Calculated properties

formula	symmetry	case	method	remark	result
wurtzite gallium nitride	-	nitrogen antisite on the gallium site, charge 0, atom: N with 3 Ga at 1.84 Å, 2.7 Å from the defect	PBEsol ΔSCF on r2SCAN geometries	such values missed their lab check	N 1s XPS chemical shift relative to the defect-free host -1.65 eV
a-InGaZnO₄ functionalized with OH at 6.9 groups/nm²	-	N atom (bonded to 2 C and Si; accepting an H bond from O) of intact adsorbed SiH(NMe2)3, coverage = 0.86/nm2	PBEsol ΔSCF on r2SCAN+rVV10 geometries	not checked against measurements; one small patch, and a learned potential made the glass; the surface is metastable, as it has a lower form; at best metastable, as a reacted form is lower	E_B(N 1s) − E_B(N 1s, N bonded to 2 C and Si in gas-phase SiH(NMe2)3) -0.52 eV
a-SiO₂ functionalized with OH at 4.1 groups/nm²	-	N atom (in a molecule with no bond to the surface; bonded to 2 C and Si; accepting an H bond from O) of intact adsorbed SiH3(NiPr2), coverage = 0.69/nm2	r2SCAN ΔSCF on r2SCAN+rVV10 geometries	not checked against measurements; one small patch, and a learned potential made the glass; the surface is metastable, as it has a lower form; at best metastable, as a reacted form is lower	N 1s binding energy shift relative to N bonded to 2 C and Si in gas-phase SiH₃(NiPr₂) 0.72 eV; initial-state part of the N 1s shift (relative to N bonded to 2 C and Si in gaseous SiH3(NiPr2)) 1.47 eV; final-state (screening) part of the N 1s shift (relative to N bonded to 2 C and Si in gaseous SiH3(NiPr2)) -0.75 eV
bare Ru(0001)	-	N atom (in C8H24N4Ta; bonded to 2 C and Ta, and to Ru of the surface; one of 3 alike) of the adsorbed product of the step Ta(NMe2)5 → Ta(NMe2)4* + NMe2*, coverage 0.99 per nm²	RPBE ΔSCF on r2SCAN+rVV10 geometries	not checked against measurements; the product may have lower forms	N 1s XPS chemical shift vs. the mean for inequivalent N atoms bonded to 2 C and Ta in gas-phase Ta[N(CH3)2]5 (adsorbate-free surface work function added) 1.11 eV
clean (001) face of TiSi₂ in the C54 structure	-	N atom (in C12H29N3Ta; bonded to 2 C and Ta) of reacted Ta(NtBu)(NEt2)3 (split into C12H29N3Ta (on Si and Ti) and C4H10N (on Si and Ti)), coverage = 0.64/nm2	r2SCAN ΔSCF on r2SCAN+rVV10 geometries	not checked against measurements; the thin slab distorts; the surface is metastable, as it has a lower form; other products may be lower	core-level N 1s binding-energy shift (relative to N bonded to 2 C and Ta in gaseous Ta(NtBu)(NEt2)3, after adding the adsorbate-free surface's work function) -0.98 eV; initial-state part of the N 1s shift (relative to N bonded to 2 C and Ta in gaseous Ta(NtBu)(NEt2)3, after adding the adsorbate-free surface's work function) 0.72 eV; final-state (screening) part of the N 1s shift (relative to N bonded to 2 C and Ta in gaseous Ta(NtBu)(NEt2)3, after adding the adsorbate-free surface's work function) -1.70 eV
bare m-HfO₂(1̄11) surface	-	N atom (in C9H24HfN3; bonded to 2 C and Hf) of the adsorbed product of the step Hf(NEtMe)4 → Hf(NEtMe)3* + NEtMe*, coverage = 0.76/nm2	PBEsol ΔSCF on r2SCAN+rVV10 geometries	not checked against measurements; the product may have lower forms	nitrogen 1s core-level shift (CLS) from the N site with 2 C and one Hf as nearest neighbours in an isolated Hf(NEtMe)4 molecule 0.15 eV
amorphous Al2O3 with 7.2 OH per nm²	-	N atom (bonded to 2 C and Mo, and to Al of the surface) of intact adsorbed Mo(NMe2)4, coverage 0.90 per nm²	r2SCAN ΔSCF on r2SCAN+rVV10 geometries	not checked against measurements; one small patch, and a learned potential made the glass; the surface is metastable, as it has a lower form; at best metastable, as a reacted form is lower	core-level N 1s binding-energy shift (relative to N bonded to 2 C and Mo in gaseous Mo(NMe2)4) 0.61 eV; initial-state part of the N 1s shift (relative to N bonded to 2 C and Mo in gaseous Mo(NMe2)4) 1.14 eV; final-state (screening) part of the N 1s shift (relative to N bonded to 2 C and Mo in gaseous Mo(NMe2)4) -0.53 eV
β-Si3N4	P63/m	Si on N's site next to interstitial H, charge 0, on the N site with 3 Si at 1.73 to 1.74 Å, atom: N with 3 Si at 1.71 to 1.76 Å, 2.8 Å from the defect	HSE06 ΔSCF on r2SCAN geometries	such values missed their lab check	nitrogen 1s core-electron binding energy minus its value at the same site in the defect-free lattice -0.27 eV; ΔE_B(N 1s) relative to the perfect-crystal N site average -0.17 eV
Si₄O₅N₂-covered Si(001)	-	N atom (bonded to 3 Si at 1.69 to 1.72 Å; 4.9 Å from the defect's centre; 1.9 Å into the amorphous Si4O5N2 from the interface) at interstitial H (charge -1; 1.4 Å into the Si from the interface) in a stack	r2SCAN ΔSCF on HSE06 geometries	atoms' shifts narrowly missed their lab check; one small model of the interface	N 1s binding energy shift with respect to the same atom without the defect -0.36 eV
Si(100)-(2×1), with one OH and one H on each dimer, and every OH on the same side of the row	-	N atom (in C11H24N3Zr; bonded to 2 C and Zr; accepting an H bond from O; one of 2 alike) of reacted ZrCp(NMe2)3 (turned into C11H24N3Zr (with H from the slab, on O)), coverage 0.85 per nm²	HSE06 ΔSCF on r2SCAN+rVV10 geometries	not checked against measurements; other products may be lower	XPS chemical shift of N 1s relative to nitrogen bonded to 2 C and Zr in gaseous cyclopentadienyl tris(dimethylamino)zirconium -0.75 eV
SiO2 on Si3N4	-	N atom (bonded to 4 Si at 1.79 to 2.03 Å; 4.6 Å from the defect's centre; 3.0 Å into the amorphous Si3N4 from the interface) at an O vacancy (charge +2; 0.4 Å into the amorphous Si3N4 from the interface) in a stack	PBEsol ΔSCF on HSE06 geometries	atoms' shifts narrowly missed their lab check; one small model of the interface	N 1s binding energy shift with respect to the same atom without the defect 1.80 eV; initial-state N 1s binding energy shift relative to the same atom in the defect-free structure 2.16 eV; ΔE_B^final(N 1s), screening term only, vs. the same atom without the defect -0.36 eV
c-boron nitride	-	boron vacancy defect, charge -3, atom: N with 3 B at 1.46 Å, 1.7 Å from the defect	PBEsol ΔSCF on r2SCAN geometries	such values missed their lab check	N 1s XPS chemical shift relative to the defect-free host -4.23 eV
bare Rh(111)	-	N atom (in C2H6N; bonded to 2 C, and to 2 Rh of the surface) of reacted Ta(NMe2)5 (split into C8H24N4Ta (on Rh) and C2H6N (on Rh)), coverage 1.01 per nm²	r2SCAN ΔSCF on r2SCAN+rVV10 geometries	not checked against measurements; other products may be lower	N 1s XPS chemical shift vs. the mean for inequivalent N atoms bonded to 2 C and Ta in gas-phase Ta[N(CH3)2]5 (adsorbate-free surface work function added) 0.72 eV; initial-state part of the N 1s shift (relative to N bonded to 2 C and Ta in gaseous Ta(NMe2)5, the mean over its unlike such atoms, after adding the adsorbate-free surface's work function) 3.37 eV; final-state (screening) part of the N 1s shift (relative to N bonded to 2 C and Ta in gaseous Ta(NMe2)5, the mean over its unlike such atoms, after adding the adsorbate-free surface's work function) -2.65 eV
bare (101̄0) face of AlN	-	N atom (in C2H6N; bonded to 2 C, and to Al of the surface) of reacted SiMe2(NMe2)2 (split into C4H12NSi (on Al and N) and C2H6N (on Al)), coverage = 1.08/nm2	PBEsol ΔSCF on r2SCAN+rVV10 geometries	not checked against measurements; other products may be lower	ΔBE(N 1s) relative to N bonded to 2 C and 1 Si in Me2Si(NMe2)2(g) -1.21 eV
bare (110) face of RuAl	-	N atom (in C2CoNO3; bonded to O and Co, and to Ru of the surface) of reacted Co(CO)3(NO) (split into C2CoNO3 (on Al and Ru) and CO (on Ru)), coverage = 1.00/nm2	PBEsol ΔSCF on r2SCAN+rVV10 geometries	not checked against measurements; other products may be lower	N 1s BE shift (adsorbate-free surface WF added, ref. N bound to O and Co in Co(CO)₃(NO) gas) -3.61 eV
GaN(11̄00)–Si₃N₄ interface structure	-	N atom (bonded to 1 H at 1.01 Å and 2 Si at 1.69 Å; 1.5 Å into the amorphous Si3N4 from the interface) in a stack	r2SCAN ΔSCF on HSE06 geometries	atoms' shifts narrowly missed their lab check; one small model of the interface; includes this model's interface dipole	N 1s BE shift (reference: mean peak position inside the GaN) -0.12 eV
Ir(111) (clean surface)	-	N atom (in FN; bonded to F, and to Ir of the surface) of reacted NF3 (split into FN (on Ir) and 2 × F (on Ir)), coverage = 0.98/nm2	r2SCAN ΔSCF on r2SCAN+rVV10 geometries	not checked against measurements; other products may be lower	ΔE_B(N 1s) relative to N bound to 3 F in NF₃(g), with the adsorbate-free work function φ added to the Fermi-referenced E_B -10.48 eV; initial-state N 1s binding energy shift (vs. N bound to 3 F in gaseous NF₃, work function of the adsorbate-free surface added) -4.18 eV; relaxation contribution to the N 1s chemical shift relative to N bonded to 3 F in the free NF₃ molecule, after addition of the adsorbate-free substrate's work function -6.30 eV
2H-molybdenum disulfide	-	complex of fluorine incorporated on the sulfur sublattice and nitrogen incorporated on the sulfur sublattice, 2H polytype, at the measured lattice, charge 0, atom: N with 3 Mo at 1.97 to 1.98 Å and 1 F at 2.41 Å, part of the defect	HSE06 ΔSCF on r2SCAN geometries	such values missed their lab check	N 1s core-level binding energy shift relative to substitutional N on the S site in charge state -1 0.76 eV
bare (100) face of TiN	-	N atom (in C2H6N; bonded to 2 C, and to Ti of the surface) of the adsorbed product of the step SiMe2(NMe2)2 → SiMe2(NMe2)* + NMe2*, coverage = 0.86/nm2	RPBE ΔSCF on r2SCAN+rVV10 geometries	not checked against measurements; the product may have lower forms	N 1s core-level shift relative to N bonded to 2 C and Si in gas-phase SiMe2(NMe2)2 after adding the work function of the adsorbate-free surface -3.16 eV
GaN(11̄00)–SiO₂ interface structure	-	N atom (bonded to 1 Si at 1.79 Å and 3 Ga at 1.96 to 2.00 Å; 0.7 Å into the GaN from the interface) in a stack	r2SCAN ΔSCF on HSE06 geometries	atoms' shifts narrowly missed their lab check; one small model of the interface	N 1s BE shift (reference: mean peak position inside the GaN) 0.41 eV
W(110) (clean surface)	-	N atom (in C5H15N2Si; bonded to 2 C and Si) of reacted SiMe2(NMe2)2 (split into C5H15N2Si (on W) and CH3 (on W)), coverage = 0.88/nm2	RPBE ΔSCF on r2SCAN+rVV10 geometries	not checked against measurements; other products may be lower	N 1s core-level shift relative to N bonded to 2 C and Si in gas-phase SiMe2(NMe2)2 after adding the work function of the adsorbate-free surface -0.61 eV